ordered ZnSnAs1.5Sb0.5 in C2; GGA-PBEsol; VRH shear modulus G 29.34 GPa; isotropic Young's modulus in the Voigt–Reuss–Hill (VRH) scheme 75.11 GPa; Poisson's ratio (Voigt–Reuss–Hill average) 0.280; polycrystalline longitudinal sound velocity 4.137 km s⁻¹; speed of sound (shear waves, polycrystal) 2.286 km s⁻¹; Debye temperature from elastic constants 254.6 K
ClHgI2 in P1; rVV10; VRH shear modulus G 4.51 GPa; isotropic Young's modulus in the Voigt–Reuss–Hill (VRH) scheme 12.13 GPa; Poisson's ratio (Voigt–Reuss–Hill average) 0.346
MgSe4Te2Zn5 in P31m; SevenNet-l3i5 (machine-learned potential); VRH shear modulus G 17.96 GPa; isotropic Young's modulus in the Voigt–Reuss–Hill (VRH) scheme 48.07 GPa; elastic stiffness c11 73.71 GPa; elastic stiffness c12 40.58 GPa; elastic stiffness c13 30.99 GPa; elastic stiffness c33 94.60 GPa
intermetallic YRu in P63/mmc; MACE-MPA-0 (machine-learned potential); VRH shear modulus G 33.49 GPa; isotropic Young's modulus in the Voigt–Reuss–Hill (VRH) scheme 88.94 GPa; elastic stiffness c11 113.6 GPa; elastic stiffness c12 47.29 GPa; elastic stiffness c13 73.41 GPa; elastic stiffness c33 213.7 GPa
Ba2CaZn3O3S3 in R3; LC-ωPBE; VRH shear modulus G 30.68 GPa; isotropic Young's modulus in the Voigt–Reuss–Hill (VRH) scheme 80.06 GPa; highest Γ-point phonon frequency of the simulation cell 564.2 1/cm; energy relative to the composition-weighted average of BaZnOS and CaZnOS in their P3m1 forms -4.149 meV atom⁻¹; Poisson's ratio (Voigt–Reuss–Hill average) 0.305; polycrystalline longitudinal sound velocity 4.854 km s⁻¹
Ca2Fe3CoSi4 (calcium iron cobalt silicide) in C222; PET-OMat-S (machine-learned potential); VRH shear modulus G 66.67 GPa; isotropic Young's modulus in the Voigt–Reuss–Hill (VRH) scheme 163.8 GPa; highest Γ-point phonon frequency of the simulation cell 402.0 1/cm; energy relative to the composition-weighted average of CaFe2Si2 and CaCo2Si2 in their I4/mmm forms -5.092 meV atom⁻¹; Poisson's ratio (Voigt–Reuss–Hill average) 0.228; polycrystalline longitudinal sound velocity 6.458 km s⁻¹
LuScSe2O6F2 in Pm; SevenNet-l3i5 (machine-learned potential) (remark: doubtful: the cell is unstable against strain in DFT); VRH shear modulus G 27.51 GPa; isotropic Young's modulus in the Voigt–Reuss–Hill (VRH) scheme 73.23 GPa; Poisson's ratio (Voigt–Reuss–Hill average) 0.331; polycrystalline longitudinal sound velocity 4.882 km s⁻¹; speed of sound (shear waves, polycrystal) 2.453 km s⁻¹; Debye temperature from elastic constants 328.5 K
RbYIn2I6 (rubidium yttrium indium iodide) in R3; PET-MAD-S 1.6 (machine-learned potential); VRH shear modulus G 1.89 GPa; isotropic Young's modulus in the Voigt–Reuss–Hill (VRH) scheme 5.33 GPa; elastic stiffness c11 12.92 GPa; elastic stiffness c12 11.50 GPa; elastic stiffness c13 7.48 GPa; elastic stiffness c33 11.10 GPa
Ra2LaMoO6 in Fm-3m; PET-MAD-S 1.6 (machine-learned potential); VRH shear modulus G 69.11 GPa; isotropic Young's modulus in the Voigt–Reuss–Hill (VRH) scheme 170.5 GPa; elastic stiffness c11 252.9 GPa; elastic stiffness c12 33.42 GPa; elastic stiffness c44 50.26 GPa; Poisson's ratio (Voigt–Reuss–Hill average) 0.233
Pb5SnTe6 (lead tin telluride) in C2/m; GFN1-xTB (tight binding); VRH shear modulus G 51.95 GPa; isotropic Young's modulus in the Voigt–Reuss–Hill (VRH) scheme 132.4 GPa; Poisson's ratio (Voigt–Reuss–Hill average) 0.274; polycrystalline longitudinal sound velocity 4.283 km s⁻¹; speed of sound (shear waves, polycrystal) 2.389 km s⁻¹; Debye temperature from elastic constants 257.2 K
RbCsS (rubidium cesium sulfide) in F-43m; PET-MAD-S 1.6 (machine-learned potential); VRH shear modulus G 6.14 GPa; isotropic Young's modulus in the Voigt–Reuss–Hill (VRH) scheme 16.35 GPa; elastic stiffness c11 28.83 GPa; elastic stiffness c12 9.91 GPa; elastic stiffness c44 4.56 GPa; Poisson's ratio (Voigt–Reuss–Hill average) 0.332
LaYPt2 in Amm2; SevenNet-0 (machine-learned potential); VRH shear modulus G 20.76 GPa; isotropic Young's modulus in the Voigt–Reuss–Hill (VRH) scheme 57.97 GPa; Poisson's ratio (Voigt–Reuss–Hill average) 0.396; polycrystalline longitudinal sound velocity 3.355 km s⁻¹; speed of sound (shear waves, polycrystal) 1.393 km s⁻¹; Debye temperature from elastic constants 162.7 K
TiNbN (titanium niobium nitride) in P4/nmm; PET-OMat-S (machine-learned potential); VRH shear modulus G 100.1 GPa; isotropic Young's modulus in the Voigt–Reuss–Hill (VRH) scheme 259.8 GPa; elastic stiffness c11 361.3 GPa; elastic stiffness c12 126.6 GPa; elastic stiffness c13 151.1 GPa; elastic stiffness c33 347.0 GPa
rocksalt GaTe in Fm-3m; PET-OMAD-S (machine-learned potential); VRH shear modulus G 21.48 GPa; isotropic Young's modulus in the Voigt–Reuss–Hill (VRH) scheme 57.15 GPa; elastic stiffness c11 84.16 GPa; elastic stiffness c12 42.08 GPa; elastic stiffness c44 21.78 GPa; Poisson's ratio (Voigt–Reuss–Hill average) 0.330
Na2TiF6 (sodium titanium fluoride) in P-31m; PET-MAD-S 1.6 (machine-learned potential); VRH shear modulus G 25.84 GPa; isotropic Young's modulus in the Voigt–Reuss–Hill (VRH) scheme 66.17 GPa; elastic stiffness c11 73.87 GPa; elastic stiffness c12 30.18 GPa; elastic stiffness c13 40.36 GPa; elastic stiffness c33 87.87 GPa
Cu7Te (copper telluride) in Fm-3m; GFN1-xTB (tight binding); VRH shear modulus G 9.57 GPa; isotropic Young's modulus in the Voigt–Reuss–Hill (VRH) scheme 27.81 GPa; elastic stiffness c11 100.4 GPa; elastic stiffness c12 96.09 GPa; elastic stiffness c44 22.61 GPa; Poisson's ratio (Voigt–Reuss–Hill average) 0.453